Rb4(O2)3 (P1)
functional: r2SCAN
magnetization M: 0.10 μ_B/atom

C6H6BrFeNO3S2 (P2_1/c)
functional: r²SCAN+rVV10
N 2p electron count per atom (filled states): 2.8
nitrogen 2p band centre (filled states only, valence band top at zero): -5.03 eV
H 1s electron count per atom (filled states): 0.6
hydrogen 1s band centre (filled states only, valence band top at zero): -5.30 eV
Fe 3d electron count per atom (filled states): 6.8
iron 3d band centre (filled states only, valence band top at zero): -2.22 eV

CaAg2Zn2 (I4/mmm)
functional: r2SCAN
elastic constant C11: 70.9 GPa
elastic constant C12: 54.7 GPa
elastic constant C13: 63.0 GPa
elastic constant C33: 92.8 GPa
elastic constant C44: 24.7 GPa
elastic constant C66: 27.8 GPa

ScReGe2 (Pbam)
functional: r2SCAN
DOS(EF) (with SOC): 0.29 per eV per atom

LiPaCS (R-3m)
functional: r2SCAN
V/N: 16.8 A^3/atom

AgCuSnTe3 (P2_1/m)
functional: r²SCAN+rVV10
Fermi-level density of states: 0.46 per eV per atom

TiAu6Al2 (Fmmm)
functional: r2SCAN
average QTAIM charge of Ti: 1.61 e
average QTAIM charge of Au: -0.90 e
average QTAIM charge of Al: 1.90 e

Mg4In3Sn2 (P-1)
functional: r2SCAN
principal EFG component Vzz at the Sn site: 9.08 ×10²¹ V/m²
asymmetry parameter of the electric field gradient at Sn: 0.50

HfCrP (P-62m)
functional: r2SCAN
enthalpy of formation: -0.90 eV atom⁻¹

XeF3 (P21/c)
functional: r²SCAN+rVV10
bulk/shear modulus ratio: 1.98
speed of longitudinal sound waves: 2.54 km s⁻¹
transverse sound velocity: 1.39 km s⁻¹
Debye-averaged speed of sound: 1.55 km s⁻¹
θ_Debye: 178 K
minimum phonon thermal conductivity: 0.44 W m-1 K-1

K2BaMo2O8 (R-3m)
functional: r2SCAN
O 2p electron count per atom (filled states): 4.9
oxygen 2p band centre (filled states only, valence band top at zero): -1.39 eV

Cs2SnICl3 (I4mm)
functional: r²SCAN+rVV10
effective mass of electrons: 0.36 m₀